First-principles data

Compound; Space group; Case; Method; Remark; Highest Γ-point phonon frequency [cm^-1]
Mo2Se3Te; P3m1; +1.2% biaxial strain in the (0001) plane; PBE+D3(BJ); without LO-TO splitting; 339